First-principles data

## intact Si–Si bond near the interface between SiO₂ and relaxed Si₀.₅Ge₀.₅(001), 0.7 Å into the Si0.5Ge0.5 from interface 2, total charge +1, reaction: Si-H-Si → Si-Si + H on a nearby anion
HISS results
remark: one path at one site in one model; not checked against measurements
forward reaction barrier: 2.08 eV

## a Ge dangling bond (backed by two Si and one Ge) near the interface of SiO2 on relaxed Si0.75Ge0.25(001), 1.4 Å into the Si0.75Ge0.25 from interface 1, total charge 0, reaction: Ge• + HF → Ge-F + H
HSE results
remark: one path at one site in one model; the released atom ends up bonded, not free; not checked against measurements
forward reaction barrier: 1.76 eV
reverse barrier: 1.08 eV
energy difference between final and initial states, E_f − E_i: 0.68 eV

## regular Hf-O bond near the interface of HfO2/nitrided SiO2 on Si(001), 1.1 Å into the amorphous SiO2 from interface 2, the first interface of SiO2 with HfO2, total charge 0, reaction: Hf-O + HF → Hf-F + H-O
HSE results
remark: one path at one site in one model; a doubtful saddle; may include a change elsewhere in the stack; no saddle lies above both ends; not checked against measurements
forward reaction barrier: 1.78 eV
reverse barrier: 0.00 eV

## near-interfacial As DB backed by one Al and two Ga in the Al₂O₃/GaAs(001) heterostructure (As-terminated substrate), 1.0 Å into the GaAs from interface 2, the lower As-terminated (001) face of GaAs against Al2O3, total charge 0, reaction: As-H + H′2 → As-H′ + HH′
RPBE results
remark: one path at one site in one model; not checked against measurements
forward reaction barrier: 1.49 eV
reverse barrier: 1.66 eV
energy difference between final and initial states, E_f − E_i: -0.17 eV